First-principles data

Formula, Symmetry, Case, Functional, Remark, Result
Rh3PtAl4, P4/mmm, -, DFT (r2SCAN), -, net magnetic moment μ 0.0 μ_B/atom
SrMn2As2, P-3m1, -, hybrid DFT (HSE06), -, calculated minimum direct energy gap 1.95 eV
HfMnZn2, P6_3/mmc, -, DFT (r2SCAN), -, formation energy -0.2 eV/atom
RaAgSb, P63/mmc, -, r2SCAN+rVV10, -, ρ_calc 7.61 g cm⁻³; signed distance to the hull of all other phases (positive above) -100 meV per atom; cohesion energy 3.38 eV/atom
SiB24C, P-4n2, -, DFT (r2SCAN), -, net magnetic moment μ 0.0 μ_B/atom
LiSr2FeN2, P42/mnm, -, DFT (r2SCAN), -, ρ_calc 4.05 g cm⁻³; signed distance to the hull of all other phases (positive above) 1 meV per atom; cohesion energy 3.87 eV/atom
BiPtO4, C2/m, -, r2SCAN+rVV10, -, cell volume per atom 13 Å3/atom
KLaFe12O20, F23, -, r2SCAN+U, -, magnetisation with non-collinear order allowed 0.00 T; m_net per magnetic atom (spins free to rotate) 0.00 Bohr magnetons
YNbCo, P4/nmm, compare: mixture, RPBE, -, volume V from the Hammer–Hansen–Nørskov functional (RPBE) 20.64 Å3/atom; E_form (GGA-RPBE) -0.146 eV/atom
Cu2ZnMn(AsO4)2, P-1, -, r2SCAN+U, -, ρ_calc 5.12 g cm⁻³; signed distance to the hull of all other phases (positive above) 55 meV per atom
Lu2VO5, P2_1/m, -, r2SCAN+U, the magnetic order is undecided, net magnetic moment μ 0.1 μ_B/atom
SrTeF6, P4/nmm, -, DFT (r2SCAN), -, ρ_calc 4.50 g cm⁻³; signed distance to the hull of all other phases (positive above) 75 meV per atom; cohesion energy 4.10 eV/atom